At the HSE06 hybrid DFT level, In6WO12 (space group R-3, rhombohedral) (+1.5% biaxial strain in the (0001) plane) shows a theoretical band gap E_g of 3.57 eV.
At the PBEsol+SOC level, Zr2Nb2CoIrSi4 (space group C222) shows a theoretical band gap E_g of 0.00 eV.